Relaxed structures from a DFT study of these cases:
- an O vacancy with added H near the interface of SiO2 on Si0.75Ge0.25(001) strained to Si
- an O vacancy near the interface of SiO2 on Si0.75Ge0.25(001) strained to Si

They can include metastable forms and reference structures, such as a clean host or a free molecule. Learned potentials proposed many of the starting structures, and made any amorphous part.

A periodic cell (Ge20H7O68Si113, charge -1), relaxed in r2SCAN:
208
Lattice="10.8886 0 0 0 10.8886 0 0.5327 0.1803 30.2467" pbc="T T T"
O 2.832 8.231 0.188
O 8.357 2.76 0.282
Si 1.299 1.294 0.733
Si 4.39 4.162 0.702
Si 1.677 7.144 0.65
Si 9.164 9.147 0.738
Si 3.939 9.359 0.679
Si 7.257 1.651 0.823
Si 7.475 7.416 0.762
Si 9.491 3.801 0.885
Si 2.805 5.448 1.9
Si 2.83 0.067 2.016
Si 8.346 5.56 1.971
Si 0.099 8.247 1.99
Si 5.597 8.226 1.952
Si 5.688 2.829 2.109
Si 8.295 10.882 2.095
Si 0.058 2.597 2.22
Si 1.503 4.079 3.345
Si 4.215 6.807 3.281
Si 4.225 1.434 3.352
Si 7.023 4.2 3.424
Si 9.709 6.838 3.388
Si 1.473 9.58 3.376
Si 6.864 9.573 3.411
Si 9.607 1.285 3.548
Si 2.881 2.778 4.729
Si 2.874 8.19 4.668
Si 8.3 8.209 4.712
Ge 5.514 0.033 4.795
Si 8.311 2.776 4.792
Ge 0.134 5.422 4.768
Ge 5.541 5.477 4.763
Ge 0.119 10.833 4.867
Ge 1.538 6.84 6.132
Si 4.157 9.513 6.147
Ge 1.522 1.411 6.16
Ge 6.931 1.421 6.181
Si 4.197 4.093 6.163
Si 9.661 4.071 6.189
Ge 6.951 6.867 6.154
Si 9.606 9.482 6.202
Si 5.54 2.759 7.547
Si 2.865 5.448 7.54
Si 8.296 5.437 7.517
Si 10.996 8.15 7.528
Si 5.539 8.204 7.531
Si 2.84 10.877 7.53
Si 8.286 10.888 7.545
Si 11.011 2.731 7.559
Si 4.178 1.382 8.867
Si 9.633 1.369 8.907
Si 1.511 4.068 8.89
Si 6.944 4.083 8.884
Si 4.199 6.831 8.9
Si 9.641 6.791 8.877
Si 1.471 9.511 8.873
Si 6.911 9.537 8.894
Si 8.283 8.156 10.213
Si 2.869 2.729 10.264
Si 8.288 2.742 10.268
Ge 5.559 5.425 10.271
Ge 10.985 5.392 10.256
Si 2.836 8.192 10.253
Ge 10.982 10.847 10.278
Ge 5.513 10.905 10.26
Ge 1.498 6.779 11.644
Si 9.588 9.462 11.634
Ge 1.516 1.354 11.664
Ge 6.886 1.413 11.679
Si 9.64 4.045 11.684
Si 4.211 4.053 11.679
Ge 6.96 6.811 11.676
Si 4.147 9.554 11.657
Si 11.011 2.692 13.027
Si 2.883 5.411 13.031
Si 10.924 8.079 12.983
Si 5.524 8.207 12.959
Si 8.215 10.82 12.96
Si 5.526 2.759 13.14
Si 8.313 5.401 13.071
Si 2.837 10.877 13.111
Si 9.587 1.272 14.252
Si 4.221 6.865 14.331
Si 1.404 9.4 14.295
Si 1.533 4.029 14.368
Si 6.86 9.505 14.358
Si 4.17 1.384 14.524
Si 6.959 4.106 14.486
Si 9.631 6.767 14.459
Si 10.877 10.708 15.565
Si 8.351 2.628 15.712
Si 2.783 8.133 15.694
Si 8.241 8.195 15.718
Ge 11.07 5.373 15.779
Ge 5.714 5.712 15.772
Ge 5.555 10.856 15.849
Si 3.007 2.94 15.891
O 1.075 0.802 16.303
Si 10.096 3.566 16.959
Si 4.174 4.567 17.032
Si 9.387 9.695 17.047
Si 7.259 1.083 17.099
Si 1.78 6.536 17.097
Si 3.958 9.57 17.093
Si 0.819 1.951 17.417
O 2.323 2.576 17.395
Ge 6.887 7.153 17.365
O 2.995 5.564 17.613
O 8.347 10.848 17.603
H 3.034 10.518 17.774
O 4.966 3.898 18.28
H 9.79 3.944 18.35
O 6.68 1.866 18.399
O 1.052 7.147 18.415
O 9.951 8.897 18.362
Si 5.346 8.526 18.62
O 0.333 1.205 18.766
O 7.576 4.313 18.756
Si 6.302 3.329 18.986
Si 7.932 5.89 19.091
O 9.517 6.349 19.109
Si 10.563 7.598 19.129
O 5.983 9.823 19.427
O 4.74 7.537 19.774
Si 10.952 1.219 20.358
O 5.913 3.126 20.525
O 7.303 6.116 20.531
O 10.972 8.078 20.619
O 9.362 1.204 20.725
O 4.669 0.82 20.905
O 0.74 2.564 20.913
Si 5.654 10.428 20.907
O 0.687 10.718 20.935
O 3.321 3.023 21.149
Si 4.77 2.37 21.384
Si 4.623 7.673 21.405
O 7.035 10.961 21.54
O 1.632 4.971 21.626
Si 10.881 9.389 21.567
O 4.935 9.244 21.747
Si 8.596 0.264 21.819
Si 1.86 3.355 21.765
O 3.076 7.296 21.764
O 9.306 9.7 21.786
Si 7.2 6.139 22.211
O 5.61 6.743 22.253
Si 2.344 6.094 22.558
O 6.971 4.545 22.764
O 5.231 2.517 22.928
O 0.705 9.123 22.984
O 8.785 0.914 23.281
O 1.669 2.813 23.275
O 3.484 5.282 23.368
O 1.293 6.678 23.641
Si 6.235 3.515 23.744
H 2.105 3.262 24.006
Si 0.595 8.035 24.171
H 7.416 7.341 24.391
O 9.941 7.758 24.506
O 7.226 2.558 24.609
Si 8.139 1.237 24.719
O 5.374 4.325 24.867
Si 4.002 5.155 24.88
O 7.298 10.823 25.233
Si 8.577 7.388 25.269
O 4.197 6.612 25.549
O 1.327 8.581 25.497
O 2.812 4.293 25.588
O 9.366 1.542 25.73
O 8.769 5.916 25.947
H 2.761 10.619 25.95
O 5.654 8.83 26.022
Si 7.034 9.648 26.323
O 0.767 2.795 26.366
O 8.259 8.579 26.361
Si 4.65 7.713 26.646
Si 2.148 9.448 26.587
Si 2.029 3.677 26.849
Si 10.191 2.299 26.878
O 3.328 8.482 27.188
O 9.389 3.646 27.32
Si 8.964 5.214 27.381
O 3.048 2.718 27.655
O 5.219 4.245 27.705
O 1.58 4.906 27.789
O 5.423 6.901 27.831
O 1.139 9.964 27.754
O 6.928 10.348 27.773
O 5.298 1.536 28.013
O 10.417 1.216 28.074
O 7.572 5.323 28.183
O 10.119 6.07 28.156
Si 4.509 2.911 28.305
Si 5.992 5.5 28.405
Si 6.099 0.365 28.8
Si 11.082 10.792 28.773
Si 0.595 5.576 28.871
O 9.962 9.795 29.41
O 1.413 6.783 29.562
H 7.707 7.364 29.577
O 5.067 10.297 29.6
O 7.148 1.096 29.771
O 4.403 3.182 29.9
O 11.042 4.451 29.94
H 2.358 2.464 30.043
O 5.722 5.438 30.008
O 1.034 0.366 30.072

A periodic cell (Ge20H7O68Si113, net moment 1 μB), relaxed in r2SCAN:
208
Lattice="10.8886 0 0 0 10.8886 0 0.5327 0.1803 30.2467" pbc="T T T"
O 2.825 8.218 0.177
O 8.346 2.739 0.273
Si 1.668 7.129 0.632
Si 1.285 1.282 0.72
Si 4.378 4.147 0.682
Si 9.149 9.125 0.743
Si 3.936 9.346 0.66
Si 7.252 1.616 0.798
Si 7.461 7.398 0.762
Si 9.472 3.792 0.868
Si 2.802 5.439 1.889
Si 5.589 8.217 1.949
Si 2.825 0.056 1.997
Si 8.333 5.544 1.969
Si 0.095 8.229 1.981
Si 5.678 2.802 2.08
Si 8.292 10.869 2.094
Si 0.059 2.605 2.203
Si 4.221 1.418 3.34
Si 1.501 4.077 3.341
Si 4.213 6.794 3.275
Si 7.01 4.176 3.408
Si 9.706 6.821 3.383
Si 1.471 9.568 3.362
Si 6.86 9.563 3.41
Si 9.615 1.279 3.531
Si 2.881 2.768 4.723
Si 2.874 8.182 4.663
Si 8.3 8.197 4.713
Ge 5.513 0.028 4.792
Si 8.313 2.764 4.782
Ge 0.136 5.418 4.768
Ge 5.541 5.462 4.754
Ge 0.123 10.827 4.856
Ge 1.541 6.836 6.131
Ge 6.951 6.85 6.149
Si 4.16 9.506 6.143
Ge 1.524 1.4 6.156
Ge 6.936 1.413 6.175
Si 4.199 4.084 6.16
Si 9.664 4.062 6.183
Si 9.612 9.477 6.196
Si 5.551 2.755 7.547
Si 2.872 5.446 7.539
Si 8.304 5.431 7.519
Si 11.006 8.149 7.53
Si 5.546 8.196 7.528
Si 2.847 10.874 7.531
Si 8.294 10.885 7.544
Si 11.017 2.725 7.557
Si 4.19 1.377 8.867
Si 9.642 1.364 8.91
Si 1.518 4.064 8.889
Si 6.953 4.079 8.891
Si 4.208 6.826 8.903
Si 9.654 6.785 8.877
Si 1.481 9.509 8.879
Si 6.92 9.532 8.892
Si 8.297 8.154 10.213
Si 2.885 2.73 10.263
Si 8.301 2.738 10.278
Ge 5.573 5.427 10.278
Ge 11.002 5.393 10.261
Si 2.849 8.19 10.263
Ge 10.997 10.85 10.285
Ge 5.527 10.902 10.263
Si 9.603 9.46 11.635
Ge 1.536 1.356 11.666
Ge 6.897 1.407 11.688
Si 9.658 4.047 11.69
Si 4.223 4.057 11.683
Ge 1.513 6.778 11.657
Ge 6.979 6.812 11.681
Si 4.166 9.552 11.666
Si 11.04 2.701 13.031
Si 2.906 5.416 13.049
Si 10.939 8.082 12.994
Si 5.549 8.208 12.972
Si 8.233 10.816 12.966
Si 5.541 2.765 13.145
Si 8.334 5.408 13.079
Si 2.858 10.883 13.115
Si 9.617 1.274 14.24
Si 1.426 9.405 14.298
Si 1.554 4.036 14.388
Si 4.254 6.866 14.353
Si 6.882 9.503 14.378
Si 4.186 1.395 14.532
Si 6.98 4.112 14.49
Si 9.65 6.769 14.477
Si 10.903 10.72 15.564
Si 8.382 2.632 15.692
Si 2.806 8.139 15.699
Ge 11.094 5.385 15.803
Ge 5.747 5.709 15.81
Si 8.263 8.195 15.753
Si 3.024 2.943 15.914
Ge 5.579 10.875 15.851
O 1.089 0.825 16.306
Si 10.104 3.576 16.967
Si 7.298 1.098 17.084
Si 4.195 4.566 17.06
Si 1.813 6.548 17.115
Si 3.969 9.599 17.081
Si 9.419 9.711 17.053
Si 0.828 1.962 17.431
O 2.332 2.586 17.42
Ge 6.906 7.169 17.421
O 3.025 5.574 17.638
O 8.374 10.861 17.607
H 3.048 10.542 17.775
O 4.984 3.904 18.325
H 9.746 3.94 18.349
O 6.748 1.908 18.385
O 1.104 7.178 18.438
O 9.996 8.929 18.374
Si 5.351 8.566 18.609
O 0.333 1.198 18.769
O 7.571 4.384 18.88
Si 6.333 3.338 19
O 9.571 6.384 19.127
Si 10.616 7.638 19.142
Si 7.994 5.946 19.178
O 5.994 9.848 19.436
O 4.729 7.59 19.782
Si 10.955 1.238 20.36
O 5.981 3.072 20.549
O 10.998 8.111 20.641
O 9.364 1.224 20.735
O 7.575 6.169 20.741
O 4.649 0.856 20.868
O 0.754 2.591 20.887
Si 5.646 10.477 20.895
O 0.693 10.752 20.968
O 3.341 3.083 21.127
Si 4.763 2.385 21.376
Si 4.539 7.795 21.391
O 7.026 10.984 21.548
O 1.629 4.991 21.646
Si 10.892 9.418 21.591
Si 6.344 5.588 21.663
O 4.854 9.343 21.745
Si 8.594 0.283 21.824
Si 1.869 3.373 21.751
O 3.031 7.335 21.754
O 9.31 9.72 21.802
O 5.608 6.926 22.251
Si 2.349 6.112 22.567
O 5.214 2.524 22.927
O 6.888 4.624 22.877
O 0.713 9.137 23.007
O 1.699 2.796 23.248
O 8.769 0.941 23.283
O 3.535 5.322 23.347
O 1.337 6.691 23.678
Si 6.173 3.491 23.814
H 2.071 3.258 24.006
H 7.54 7.185 24.115
Si 0.617 8.045 24.191
O 9.969 7.707 24.484
O 7.219 2.57 24.622
Si 8.115 1.226 24.724
O 5.291 4.27 24.924
Si 3.941 5.144 24.896
Si 8.564 7.314 25.15
O 7.234 10.822 25.187
O 2.711 4.288 25.53
O 1.313 8.605 25.523
O 4.136 6.585 25.583
O 9.327 1.504 25.754
O 8.717 5.872 25.895
O 5.562 8.824 25.975
H 2.775 10.616 26.002
O 8.139 8.508 26.187
Si 6.959 9.621 26.251
O 0.741 2.755 26.38
Si 2.137 9.454 26.628
Si 4.605 7.699 26.662
Si 2.006 3.646 26.835
Si 10.159 2.275 26.894
O 3.291 8.46 27.231
O 9.36 3.633 27.302
Si 8.953 5.206 27.346
O 3.081 2.703 27.581
O 5.24 4.238 27.694
O 6.905 10.299 27.716
O 1.593 4.867 27.797
O 5.424 6.901 27.821
O 1.121 9.974 27.781
O 5.32 1.526 28.006
O 10.377 1.205 28.099
O 10.138 6.063 28.071
O 7.58 5.343 28.175
Si 4.521 2.901 28.28
Si 5.998 5.499 28.399
Si 6.11 0.33 28.77
Si 0.586 5.567 28.842
Si 11.042 10.781 28.797
O 9.927 9.765 29.408
O 1.4 6.771 29.543
H 7.703 7.355 29.575
O 5.072 10.271 29.575
O 7.18 1.034 29.74
O 4.372 3.183 29.87
O 10.993 4.456 29.906
H 2.335 2.41 29.98
O 5.72 5.427 30
O 0.971 0.346 30.113

A periodic cell (Ge20H7O68Si113, net moment 1 μB), relaxed in r2SCAN:
208
Lattice="10.8886 0 0 0 10.8886 0 0.5327 0.1803 30.2467" pbc="T T T"
O 2.837 8.192 0.188
O 8.384 2.713 0.263
Si 1.289 1.236 0.75
Si 4.375 4.153 0.703
Si 1.686 7.102 0.657
Si 9.152 9.1 0.734
Si 3.946 9.321 0.676
Si 7.26 1.609 0.774
Si 7.471 7.36 0.753
Si 9.528 3.728 0.894
Si 2.807 5.425 1.927
Si 5.602 8.185 1.95
Si 2.834 0.021 2.02
Si 8.369 5.511 1.952
Si 0.1 8.213 1.98
Si 5.695 2.795 2.073
Si 8.284 10.847 2.078
Si 0.07 2.541 2.256
Si 4.232 1.408 3.338
Si 4.223 6.779 3.294
Si 1.504 4.05 3.361
Si 7.031 4.159 3.403
Si 9.712 6.803 3.381
Si 1.472 9.542 3.377
Si 6.862 9.544 3.407
Si 9.598 1.234 3.554
Si 2.893 2.751 4.733
Si 2.877 8.164 4.677
Si 8.305 8.181 4.712
Si 8.313 2.744 4.79
Ge 0.137 5.402 4.775
Ge 5.558 5.443 4.756
Ge 5.518 10.902 4.79
Ge 0.122 10.796 4.872
Ge 1.54 6.82 6.139
Si 4.16 9.5 6.147
Ge 1.523 1.386 6.157
Ge 6.931 1.4 6.182
Si 9.662 4.05 6.187
Si 4.208 4.073 6.164
Ge 6.955 6.84 6.152
Si 9.609 9.455 6.209
Si 2.876 5.434 7.542
Si 8.304 5.422 7.523
Si 11.006 8.134 7.539
Si 5.547 8.189 7.528
Si 2.845 10.866 7.535
Si 8.293 10.875 7.548
Si 5.551 2.745 7.555
Si 11.018 2.717 7.558
Si 4.183 1.373 8.871
Si 9.639 1.36 8.911
Si 1.517 4.059 8.891
Si 6.95 4.075 8.895
Si 4.207 6.823 8.904
Si 9.651 6.777 8.884
Si 1.477 9.504 8.882
Si 6.915 9.527 8.895
Si 8.293 8.152 10.215
Si 2.878 2.728 10.268
Si 8.298 2.737 10.28
Ge 5.57 5.427 10.28
Ge 11.001 5.388 10.264
Si 2.847 8.189 10.263
Ge 10.994 10.849 10.286
Ge 5.521 10.901 10.264
Si 9.593 9.466 11.634
Ge 1.525 1.36 11.671
Ge 6.888 1.411 11.686
Si 9.651 4.05 11.692
Si 4.215 4.059 11.681
Ge 1.508 6.782 11.655
Ge 6.971 6.818 11.684
Si 4.157 9.557 11.666
Si 11.027 2.705 13.035
Si 2.899 5.422 13.045
Si 10.932 8.092 12.986
Si 5.544 8.221 12.972
Si 8.221 10.822 12.967
Si 5.533 2.771 13.144
Si 8.327 5.415 13.079
Si 2.85 10.89 13.117
Si 9.594 1.284 14.245
Si 4.246 6.878 14.343
Si 1.41 9.418 14.296
Si 1.542 4.048 14.381
Si 6.868 9.521 14.386
Si 4.176 1.406 14.533
Si 6.967 4.122 14.487
Si 9.64 6.788 14.469
Si 10.889 10.737 15.565
Si 8.358 2.644 15.7
Si 2.797 8.152 15.684
Si 8.259 8.216 15.748
Ge 11.083 5.405 15.789
Ge 5.741 5.728 15.798
Si 3.014 2.961 15.906
Ge 5.568 10.896 15.868
O 1.077 0.852 16.289
Si 10.085 3.606 16.95
Si 4.188 4.586 17.043
Si 7.278 1.127 17.122
Si 1.806 6.563 17.096
Si 3.95 9.607 17.076
Si 9.404 9.737 17.056
Si 0.809 1.996 17.406
O 2.318 2.609 17.411
Ge 6.904 7.184 17.411
O 3.015 5.59 17.623
O 8.356 10.88 17.62
H 3.024 10.54 17.775
O 4.982 3.929 18.301
H 9.725 3.96 18.335
O 6.742 1.937 18.432
O 1.097 7.201 18.414
O 9.979 8.945 18.373
Si 5.34 8.569 18.592
O 11.176 1.242 18.737
O 7.555 4.412 18.921
Si 6.308 3.376 19.03
O 9.568 6.387 19.092
Si 10.606 7.645 19.119
Si 7.983 5.972 19.184
O 5.956 9.86 19.427
O 4.751 7.55 19.744
Si 10.92 1.254 20.328
O 5.888 3.168 20.565
O 10.987 8.106 20.622
O 9.335 1.22 20.721
O 7.588 6.241 20.73
O 4.664 0.85 20.936
O 0.707 2.599 20.885
Si 5.638 10.451 20.91
O 0.68 10.76 20.888
O 3.292 3.045 21.178
Si 4.743 2.399 21.408
Si 4.558 7.713 21.352
Si 10.902 9.434 21.543
O 7.028 10.938 21.553
O 1.587 4.983 21.656
O 3.039 7.288 21.713
O 4.896 9.259 21.733
Si 8.589 0.276 21.823
Si 1.817 3.363 21.77
O 9.327 9.725 21.804
Si 7.034 6.124 22.249
O 5.542 6.757 22.2
Si 2.33 6.103 22.558
O 6.968 4.603 22.829
O 5.22 2.563 22.949
O 0.778 9.191 22.933
H 7.898 6.914 23.125
O 8.753 0.952 23.275
O 1.608 2.796 23.267
O 3.477 5.295 23.366
O 1.333 6.743 23.654
Si 6.205 3.541 23.791
H 2.042 3.219 24.015
Si 0.718 8.15 24.155
O 7.232 2.613 24.621
O 10.066 7.893 24.576
Si 8.085 1.244 24.709
O 5.342 4.364 24.889
Si 3.933 5.142 24.9
O 7.153 10.866 25.145
O 1.518 8.752 25.409
O 2.757 4.228 25.558
O 4.077 6.589 25.591
O 9.29 1.467 25.764
O 5.53 8.821 25.933
Si 9.374 7.626 26.023
O 8.929 6.033 26.083
O 8.086 8.591 26.152
Si 6.893 9.668 26.209
H 2.898 10.725 26.171
O 0.718 2.721 26.33
Si 4.593 7.699 26.652
Si 2.216 9.519 26.652
Si 1.952 3.637 26.826
Si 10.149 2.242 26.879
O 9.367 3.605 27.304
O 3.311 8.475 27.272
Si 8.947 5.161 27.456
O 2.96 2.712 27.681
O 5.099 4.25 27.696
O 1.446 4.892 27.703
O 6.822 10.343 27.675
O 5.426 6.901 27.799
O 1.107 9.954 27.754
O 5.231 1.538 28.031
O 10.385 1.186 28.091
O 7.489 5.225 28.117
Si 4.428 2.905 28.321
Si 5.929 5.477 28.38
O 10.012 5.947 28.414
Si 6.063 0.354 28.768
Si 11.05 10.762 28.79
Si 0.589 5.49 28.931
O 9.932 9.746 29.399
O 1.444 6.696 29.572
H 7.691 7.315 29.569
O 5.069 10.274 29.602
O 7.164 1.065 29.703
O 4.344 3.184 29.913
H 2.345 2.387 30.044
O 11.166 4.318 29.994
O 5.683 5.43 29.987
O 0.987 0.32 30.103

A periodic cell (Ge20H7O68Si113, charge +1), relaxed in r2SCAN:
208
Lattice="10.8886 0 0 0 10.8886 0 0.5327 0.1803 30.2467" pbc="T T T"
O 2.82 8.232 0.181
O 8.336 2.752 0.28
Si 1.667 7.139 0.637
Si 1.289 1.297 0.731
Si 4.392 4.14 0.693
Si 3.934 9.356 0.667
Si 7.255 1.621 0.816
Si 7.456 7.409 0.774
Si 9.149 9.13 0.76
Si 9.46 3.807 0.878
Si 2.806 5.446 1.884
Si 2.827 0.072 2.006
Si 8.325 5.558 1.984
Si 0.094 8.237 1.993
Si 5.584 8.232 1.959
Si 5.679 2.804 2.1
Si 8.295 10.879 2.11
Si 0.051 2.619 2.207
Si 1.495 4.094 3.341
Si 4.204 6.808 3.28
Si 4.213 1.431 3.356
Si 7.001 4.192 3.421
Si 9.698 6.837 3.395
Si 1.464 9.587 3.368
Si 6.852 9.581 3.42
Si 9.609 1.299 3.544
Si 2.87 2.788 4.73
Si 2.863 8.2 4.668
Si 8.291 8.216 4.721
Ge 5.506 0.045 4.805
Si 8.304 2.784 4.794
Ge 0.13 5.434 4.774
Ge 5.528 5.48 4.763
Ge 0.117 10.845 4.865
Ge 1.525 6.859 6.137
Si 4.145 9.528 6.149
Ge 1.511 1.424 6.162
Ge 6.92 1.437 6.187
Si 4.183 4.108 6.168
Si 9.652 4.086 6.191
Ge 6.937 6.874 6.154
Si 9.598 9.502 6.205
Si 2.854 5.471 7.546
Si 8.289 5.458 7.523
Si 5.531 8.221 7.531
Si 10.99 8.174 7.537
Si 2.832 10.898 7.536
Si 11.003 2.75 7.563
Si 5.532 2.781 7.557
Si 8.278 10.911 7.553
Si 4.165 1.405 8.877
Si 9.624 1.395 8.915
Si 1.498 4.093 8.896
Si 6.933 4.112 8.895
Si 9.633 6.815 8.885
Si 4.189 6.858 8.905
Si 1.462 9.539 8.885
Si 6.897 9.56 8.897
Si 8.273 8.186 10.219
Si 2.858 2.76 10.274
Si 8.281 2.773 10.28
Ge 10.978 5.418 10.266
Ge 5.553 5.465 10.28
Si 2.83 8.221 10.265
Ge 5.504 10.931 10.268
Ge 10.976 10.881 10.289
Si 9.574 9.5 11.637
Ge 1.497 1.396 11.681
Ge 6.875 1.442 11.683
Si 4.201 4.095 11.679
Si 9.628 4.083 11.701
Ge 1.489 6.81 11.652
Ge 6.954 6.85 11.69
Si 4.138 9.588 11.673
Si 2.874 5.445 13.044
Si 10.909 8.114 12.981
Si 5.528 8.253 12.981
Si 8.21 10.864 12.973
Si 10.99 2.731 13.054
Si 5.526 2.809 13.135
Si 8.305 5.445 13.092
Si 2.823 10.921 13.119
Si 9.557 1.317 14.291
Si 4.221 6.901 14.337
Si 1.371 9.448 14.288
Si 1.512 4.075 14.387
Si 6.859 9.564 14.385
Si 4.162 1.453 14.509
Si 6.959 4.137 14.504
Si 9.625 6.814 14.477
Si 10.864 10.76 15.586
Si 2.764 8.181 15.66
Si 8.264 8.27 15.749
Si 8.336 2.679 15.778
Ge 11.061 5.426 15.808
Ge 5.709 5.734 15.793
Ge 5.56 10.963 15.846
Si 2.988 2.975 15.893
O 1.081 0.853 16.302
Si 10.112 3.605 17
Si 4.129 4.612 17.028
Si 3.919 9.681 16.992
Si 1.782 6.605 17.089
Si 9.383 9.782 17.102
Si 7.234 1.15 17.188
Si 0.835 1.979 17.437
O 2.338 2.604 17.421
Ge 6.875 7.217 17.357
O 2.975 5.616 17.632
O 8.323 10.916 17.684
H 3.024 10.576 17.777
O 4.882 3.928 18.338
H 9.818 3.963 18.406
O 1.09 7.262 18.411
O 9.953 8.998 18.433
Si 5.288 8.605 18.459
O 6.649 1.922 18.56
O 7.533 4.4 18.609
O 0.364 1.197 18.779
Si 6.282 3.441 18.915
Si 8.016 5.935 19.03
O 9.565 6.427 19.076
Si 10.609 7.69 19.133
O 5.982 9.82 19.352
O 4.53 7.616 19.541
Si 11.008 1.18 20.369
O 5.941 3.583 20.638
O 7.647 5.785 20.636
O 10.999 8.081 20.655
O 9.42 1.149 20.761
O 4.913 0.881 20.858
O 0.805 2.522 20.936
Si 5.754 10.346 20.861
O 0.769 10.697 20.958
O 3.389 2.999 21.161
Si 4.495 7.599 21.151
Si 4.822 2.38 21.433
Si 6.475 5.138 21.5
O 7.136 10.782 21.531
O 5.371 6.284 21.62
O 5.042 9.076 21.641
Si 10.987 9.375 21.629
O 1.679 4.92 21.676
O 3.018 7.287 21.722
Si 1.903 3.309 21.8
Si 8.668 0.22 21.872
O 9.431 9.694 21.95
Si 2.37 6.071 22.587
O 5.32 2.466 22.949
O 6.921 4.493 22.891
O 0.852 9.081 23.018
O 8.721 0.988 23.282
O 1.796 2.731 23.296
O 3.571 5.315 23.374
O 1.353 6.636 23.694
Si 6.212 3.427 23.924
H 2.067 3.24 24.069
H 7.574 7.184 24.097
Si 0.662 8.008 24.214
O 9.995 7.712 24.458
Si 8.152 1.187 24.775
O 7.234 2.531 24.755
O 5.3 4.252 24.945
Si 3.949 5.14 24.932
Si 8.599 7.299 25.143
O 7.283 10.773 25.203
O 2.72 4.284 25.549
O 4.17 6.579 25.6
O 1.338 8.544 25.56
O 9.398 1.46 25.753
O 8.744 5.842 25.856
O 5.592 8.803 25.996
H 2.774 10.581 25.998
O 8.168 8.469 26.199
Si 6.993 9.586 26.287
O 0.771 2.749 26.399
Si 4.63 7.69 26.697
Si 2.149 9.428 26.655
Si 10.192 2.259 26.91
Si 2.034 3.633 26.87
O 9.366 3.611 27.274
Si 8.981 5.191 27.322
O 3.316 8.449 27.256
O 3.124 2.684 27.577
O 5.275 4.226 27.698
O 6.938 10.28 27.738
O 1.636 4.847 27.84
O 5.445 6.886 27.845
O 1.127 9.96 27.791
O 5.361 1.516 28.001
O 10.18 6.049 28.014
O 10.399 1.2 28.118
O 7.613 5.347 28.153
Si 4.558 2.886 28.29
Si 6.034 5.484 28.414
Si 6.131 0.318 28.786
Si 0.6 5.57 28.847
Si 11.059 10.771 28.819
O 9.936 9.766 29.423
O 1.397 6.786 29.543
H 7.703 7.364 29.585
O 5.076 10.268 29.574
O 7.192 1.026 29.758
O 4.396 3.172 29.874
O 10.967 4.476 29.905
H 2.329 2.429 29.987
O 5.765 5.402 30.011
O 0.999 0.341 30.122
